First-principles data

MoWO4 (space group P-6m2) was studied in PBE+D3(BJ) (remark: doubtful: the cell and its end members may not have kept one structure), where its energy of mixing from WO2 and MoO2 in the P63/mmc structure equals 0.317 meV/atom.

Within PBE+D3(BJ), MoW3O8 (molybdenum tungsten oxide) (space group P-6m2) (remark: doubtful: the cell and its end members may not have kept one structure) is found to have an energy of mixing from WO2 and MoO2 in the P63/mmc structure of 0.256 meV/atom.